DFT results

With HSE, we obtain for Sc on Hf's site next to a vacancy of O in HfZrO4 [Pc] (polar orthorhombic phase, Hf and Zr in alternate (001) planes, charge 0, spin 1/2, on the O site with 2 Hf and 1 Zr at a mean 2.11 Å, about C1 symmetry, nucleus: Zr with 6 O at 2.02 to 2.22 Å, with the most spin) (remark: the isotropic part is numerically unsure by about 3 MHz; the isotropic part lacks core polarization) a ⁹¹Zr hyperfine interaction tensor eigenvalue closest to zero of -58.9 MHz, a zirconium-91 principal hyperfine coupling (intermediate in magnitude) of -63.6 MHz and a ⁹¹Zr principal hyperfine coupling constant of largest magnitude of -93.9 MHz.
Calculations on tin impurity atoms dissolved in N₃Nb₄ [I4/mmm, no. 139] (Δμ_i ≤ 0 and vacancy E_f ≥ 0 as the only bounds on the rich limits, no limits from other compounds) with PBEsol on r2SCAN geometries (remark: not checked against measurements) yield an equilibrium activation energy for diffusion by the interstitial mechanism, relative to its most stable site (Nb-rich limit) of 5.97 eV and an equilibrium activation energy for diffusion by the interstitial mechanism, relative to its most stable site (N-rich limit) of 8.01 eV.
With r²SCAN, we obtain for an In atom (bonded to 5 O; 3.51 Å from the defect) at interstitial H (charge +1; as a hydroxyl; nearest metals Zn at 2.3 Å, Zn at 2.4 Å, Ga at 2.8 Å, Zn at 3.1 Å and Ga at 3.2 Å) in amorphous indium gallium zinc oxide with an atomic ratio of In:Ga:Zn = 1:1:2 (remark: such values missed their lab check, which had only other elements; a learned potential made the glass) a nuclear quadrupole interaction constant C_Q(¹¹⁵In) of 107 MHz and a η_Q of 0.65.
Calculations on the decomposition of surface-bound CH₃NC(CH₃)NCH₂O to surface-bound CH₃NC(CH₃)NCH₂ and oxygen adatom on Cu(111) with harmonic transition-state theory on rev-vdW-DF2 (remark: this method missed its lab check on barriers) yield a log10(k_f/s⁻¹) at 200 °C of 2.8, a log10(k_f/s⁻¹) at 300 °C of 4.5, a log10(k_f/s⁻¹) at 400 °C of 5.8 and a base-10 logarithm of the per-site reverse rate constant in s⁻¹ at 300 °C and unit coverages of 10.1.
Calculations on the HCl* → Cl* + H* elementary step on the (111) facet of CoSi₂ (Si termination, 5.4 N/nm² precoverage) (periodic surface cell of 1.12 square nanometres) with rev-vdW-DF2 (remark: not checked against measurements; the surface itself rearranges; the layer rearranges into a lower form than its reference; an adsorbed state may be short-lived; only a state on top of the layer, and a chemisorbed one may have been missed; may include a further rebuilding of the surface; the layer is metastable) yield a reaction energy at infinite separation of the adsorbed species of -1.04 eV.
With PBEsol on rescaled r2SCAN geometries, we obtain for a free-standing 0.64 nm thick (110) film of OsAl [Pm-3m] (3 atomic layers) (remark: this method missed its lab check on elements' work functions) a work function of 4.95 eV.
Calculations on the reaction B-N + HCl → B-Cl + H-N of one molecule with one B-N bond in amorphous sp²-bonded BN (at one 1.44 Å bond picked for a low transition state, with the attacked B bonded to 3 N, and the leaving N to 3 B at angles of 106° and 112° to the bond) with rev-vdW-DF2 on r2SCAN+rVV10 geometries (remark: the same calculation in r2SCAN+rVV10 missed its lab check on reaction energies; the glass is a bond-switching model) yield a product-state energy with the free molecule plus empty glass as the zero of energy (negative = more stable) of -1.23 eV.
With ωB97M-V//ωB97X-D3(BJ), we obtain for ZnCl₂ + Si₂Cl₆ → Zn(SiCl₃)Cl + SiCl₄ (silylation, gas phase) a quantum tunnelling correction factor at 100 °C from the Eckart model for the highest transition state of 1, a quantum tunnelling correction factor at 200 °C from the Eckart model for the highest transition state of 1, a quantum tunnelling correction factor at 300 °C from the Eckart model for the highest transition state of 1 and a quantum tunnelling correction factor at 400 °C from the Eckart model for the highest transition state of 1.
With ωB97X-D3(BJ), we obtain for the gas-phase oxygen transfer Ir(CH2CHCH2)(CO)2 + N2O → IrO(CH2CHCH2)(CO)2 + N2 an entropy of reaction at 298 K and 1 bar of 16.3 J/(mol K) and a reaction zero-point energy change ΔE_ZPE of -6.7 kJ mol⁻¹.
With PBEsol ΔSCF on r2SCAN+rVV10 geometries, we obtain for a C atom (bonded to 3 H and F) of intact adsorbed CH3F on HfO₂(-111) (monoclinic, hydroxylated, 2.3 terminal OH nm⁻² + 2.3 bridging OH nm⁻²) (surface coverage 0.76 nm⁻²) (remark: its lab check passed, but had no case like this; less sure, as electrons probably drifted into a level that the hole pulls down) a C 1s BE (vs. E_vac of the adsorbate-free surface, one-point calibration to experiment) of 292.33 eV.
With r²SCAN, we obtain for an O atom (bonded to 2 Ga and 1 Zn; 3.10 Å from the defect) at interstitial H (charge -1; as H on metal; nearest metals Ga at 1.6 Å, Ga at 2.7 Å, Zn at 2.7 Å, Zn at 3.0 Å and Zn at 3.3 Å) in amorphous indium gallium zinc oxide with an atomic ratio of In:Ga:Zn = 1:2:1 (remark: such values missed their lab check; a learned potential made the glass; usually not the lowest form at this charge) an electric quadrupole coupling constant C_Q of the O-17 nucleus of 5.03 MHz and a η_Q of 0.22.
Calculations on the reaction TaBr5* → TaBr4* + Br* on Si-terminated TaSi2(10-12) precovered with 7.9 Cl per nm² (1.53 nm² cell) with optB88-vdW//rev-vdW-DF2 (remark: the same calculation in rev-vdW-DF2 missed its lab check on clean surfaces' barriers; the surface itself rearranges; counts from the reactant's rearranged layer; the top may be too high, as its layer is in a higher form than the reactant's; may include a further rebuilding of the surface) yield an E_a,app (from the gas-phase reactant) of 0.45 eV.
With HSE, we obtain for As on Ga's site next to a vacancy of Ga in zinc-blende GaAs [F-43m] (charge -2, spin 1/2, about Cs symmetry, nucleus: As with 3 Ga at 2.47 to 2.51 Å and 1 As at 2.54 Å, 4.19 Å from the atom with the most spin, mean of 2 alike) (remark: the isotropic part lacks core polarization; in a test radical the isotropic part was over 25% off the all-electron value) a smallest-magnitude principal value of the ⁷⁵As hyperfine tensor of 128 MHz, an intermediate-magnitude principal value of the ⁷⁵As hyperfine tensor of 130 MHz and a largest-magnitude principal value of the ⁷⁵As hyperfine tensor of 273 MHz.
Calculations on BP [F-43m, no. 216] (under [110] uniaxial tensile stress) with RPBE (remark: not checked against measurements; in r2SCAN an instability sets in before the peak) yield an ε_eng at peak tensile stress of 27.5 %.
With HSE06 on r2SCAN geometries, we obtain for AsB [F-43m, no. 216] (under [210] uniaxial tensile stress) (remark: the same calculation in r2SCAN missed its lab check) an ideal tensile strength estimated at the r2SCAN peak strain of 39.7 GPa.
With r2SCAN on HSE06 geometries, we obtain for Sr on Al's site in wurtzite AlN [P63mc] (charge +2, spin 3/2, about Cs symmetry, nucleus: N with 4 Al at 1.87 to 1.89 Å, 2.78 Å from the atom with the most spin) (remark: the ground state is unsure) a C_Q(¹⁴N) of 0.32 MHz and a Voronoi atomic spin population ρ of 0.081 electrons.
With rev-vdW-DF2, we obtain for the reaction Ni(iPr-amd)2* → Ni(CH3CH(CH2)NC(CH3)NCH(CH3)CH3)(iPr-amd)* + H* on Al/Ni-terminated NiAl(110) precovered with 0.6 iPr-amd per nm² (1.64 nm² cell, iPr-amd: N,N'-diisopropylacetamidinate) a zero-point vibrational energy correction to the forward reaction barrier of -0.17 eV.
With rev-vdW-DF2, we obtain for the decomposition of surface-bound CH₃CHCH to surface-bound CH₃CCH and hydrogen adatom on Ir(100) (remark: not checked against measurements) a reaction energy at infinite separation of the adsorbed species of -1.00 eV.
Calculations on an O vacancy near the interface of amorphous HfO2 on monolayer WSe2 (4.6 Å into the amorphous HfO2 from interface 1, at a site bonded to 4 Hf) with HSE06+D3(BJ) (remark: one site in one model; shallow levels aren't counted; a lower structure may be missing) yield an equilibrium charge state at E_F = E_VBM of monolayer WSe₂ of 2 e and a stable charge state with the Fermi level at the conduction band minimum of monolayer WSe₂ of 0.00 e.
Calculations on the gas-phase OA reaction Rh(hfac)(CO) + HI ⟶ RhH(hfac)I(CO) (hfac: hexafluoroacetylacetonate) with PBE0-D3(BJ)//ωB97X-D3(BJ) (remark: the same calculation in ωB97M-V missed its lab check on transition metals' reaction enthalpies) yield a ΔH of reaction at 298 K of -156.6 kJ mol⁻¹.
With transition-state theory on ωB97M-V//r2SCAN+rVV10, we obtain for the ligand transfer F* + SiFCl3 → Cl* + SiF2Cl2, which hands Cl to a top Li atom (originally bonded to 5 F) on LiF(100) (in-plane supercell area: 1.18 nm2) (remark: r2SCAN+rVV10 missed its lab check on barriers; a lower path may exist; the saddle may be that of another motion) a log10 of the pseudo-first-order rate constant in s⁻¹ per free site, from the gas at 1 Torr and 150 °C of -5.8, a log10 of the pseudo-first-order rate constant in s⁻¹ per free site, from the gas at 1 Torr and 250 °C of -4.6, a log10 of the pseudo-first-order rate constant in s⁻¹ per free site, from the gas at 1 Torr and 350 °C of -3.7, a log10(k/s⁻¹) from the adsorbed state at 150 °C of 1.5, a log10(k/s⁻¹) from the adsorbed state at 250 °C of 3.4 and a log10(k/s⁻¹) from the adsorbed state at 350 °C of 4.8.
Calculations on an O atom (bonded to 2 Ga; to 3 Ga without the defect; 2.42 Å from the defect) at an O vacancy (charge +2; the missing O was bonded to 3 Ga; nearest metals Ga at 1.9 Å, Ga at 2.8 Å, Ga at 2.9 Å, Ga at 3.1 Å and Ga at 3.6 Å) in amorphous Ga-Zn oxide (Ga:Zn = 5:1) with HSE06 on r2SCAN geometries (remark: such values missed their lab check; a learned potential made the glass; includes a lasting rearrangement of the glass) yield an electric quadrupole coupling constant C_Q of the O-17 nucleus of 5.84 MHz.
Calculations on a B atom (in BCl2; bonded to 2 Cl, and to O of the surface) of reacted BCl3 (split into BCl2HO (with OH from the slab, with no bond to the surface) and Cl (on Ge)) on Ge(100)-(2×1), with one OH and one H on each dimer, and every OH on the same side of the row (coverage 0.78 per nm²) with PBEsol ΔSCF on r2SCAN+rVV10 geometries (remark: not checked against measurements; other products may be lower; less sure, as electrons probably drifted into a level that the hole pulls down) yield a ΔBE(B 1s) vs. gas-phase BCl₃ (reference B bonded to 3 Cl) of -2.55 eV.
With HSE, we obtain for a dangling bond of Ge3≡Ge• type near the Ge(110)/GeO₂ interface (0.8 Å into the Ge from interface 2, total charge 0, reaction: Ge• + H2 → Ge-H + H) (remark: one path at one site in one model; the released atom ends up bonded, not free; not checked against measurements) an E_IS − E(DB⁰) − E(H₂, gas) of 0.38 eV, an E_TS − E(DB⁰) − E(H₂, gas) of 1.68 eV and an E_FS relative to neutral DB + H₂(g) of 0.79 eV.
Calculations on a C atom (in C2H5N; bonded to 2 H and N, and to Rh of the surface) of the adsorbed product of the step NMe2* → MeN=CH2* + H* (earlier: NMe2 is adsorbed alone) on pristine rhodium (111) substrate (surface coverage 1.01 nm⁻²) with r2SCAN+rVV10 (remark: the product may have lower forms) yield a r(C-H) of 1.10 Å, a r(C-N) of 1.44 Å, a r(C_ads–Rh_surf) of 2.06 Å and a perpendicular height above the outermost heavy atom of the adsorbate-free substrate of 2.0 Å.
With harmonic transition-state theory on RPBE//rev-vdW-DF2, we obtain for the reaction TiI4* + H* → TiI3* + HI* on Al-terminated γ-TiAl(110) precovered with 8.8 H per nm² (periodic surface cell of 1.37 square nanometres) (remark: the barrier may be too high, as the path starts above the reactants' lowest state; the layer rearranges into a higher form than its reference, and a lower one may exist; the path's real top is probably higher; only an estimate, as no saddle converged; may be too fast, as any rise to the separated fragments isn't counted) a common logarithm of the rate constant of the forward reaction in s⁻¹ per site, at 200 °C and unit coverages of -13.1, a common logarithm of the rate constant of the forward reaction in s⁻¹ per site, at 300 °C and unit coverages of -8.4 and a common logarithm of the rate constant of the forward reaction in s⁻¹ per site, at 400 °C and unit coverages of -5.1.
Calculations on the polar Pca2₁ phase of HfO₂ with 12.5 cat.% Ce (lattice-matched to the polar phase's (001) plane under +2% biaxial strain, own minimum-energy orientation, cation disorder from a single Hf₂₈Ce₄O₆₄ SQS) with r2SCAN+rVV10 yield a crystal volume per cation-sublattice site of 34.88 Å³ and a mean biaxial stress (tension positive) of 5.9 GPa.
With r2SCAN with semicore states, we obtain for an O atom (bonded to 2 Ga and 1 Zn at 1.78 to 1.95 Å) in gallium zinc oxide (amorphous, 2 Ga per 1 Zn) (pristine structure from quench run 6) (remark: such values missed their lab check; a learned potential made the glass) an electric quadrupole coupling constant C_Q of the O-17 nucleus of 4.83 MHz.
Calculations on the aqueous cleavage of the Si-C bond of Si(OH)2-CH2 in the ring Si(OH)2CH2(SiH2CH2) (a cluster model of SiC or SiCO) by acid hydrolysis with H3O⁺ (3 extra explicit H2O, [etchant] = 1 M, direct route, no adduct) with ωB97M-V/SMD//B3LYP-D4 (remark: this method missed its lab check; probably too high, as the hydronium must stay beside the bond) yield a Δ‡G at 25 °C (greatest increase from the reactants or any preceding local minimum) of 115.4 kJ mol⁻¹, a log10(k_Eyring/s⁻¹) per bond at 25 °C with 1 mol/L etchant of -7.4 and a decimal logarithm of the second-order Eyring rate coefficient per bond in dm³ mol⁻¹ s⁻¹ at 25 °C and infinite dilution of -7.4.
Calculations on a rhenium substitutional on tin in rutile SnO$_2$ [P4$_2$/mnm, No. 136] (net magnetization 0 μB (q = +3), 1 μB (q = +2)) with DD-r2SCAN yield a (3+/2+) defect level above the top of the valence band of 0.80 eV and a (3+/2+) defect level below the bottom of the conduction band of 3.19 eV.
With RPBE, we obtain for Ca at the Mo Σ3 (112) symmetric tilt GB with [1-10] tilt axis (bcc) (areal solute density 1/0.73 nm⁻²) (remark: only its sign in r2SCAN was checked against measurements) a change in ideal work of separation per segregant atom, Rice-Wang thermodynamic model, segregant at its most favourable site on either fracture surface (negative if embrittling) of -3.75 eV.
Calculations on GaN, layered hexagonal, buckling suppressed by constraint, cation-site dopants Zn (6.25%) and W (2.08%) (zero pressure, one Ga₄₄Zn₃WN₄₈ SQS) with GGA-PBEsol (remark: not checked against measurements) yield a ΔE vs. wurtzite (B4) of 408.4 meV per formula unit.